crystal; space group; theory; electronic DOS in a window of about ±0.4 eV centered on the Fermi energy [states/eV per atom]; maximum site-projected spin moment [μ_B]; expt.
B2 PdMn; Pm-3m; DFT-r2SCAN; 0.480; 4.005; PdMn (P4/mmm): ordered moment = 4.4 μB (for Mn, neutron diffraction)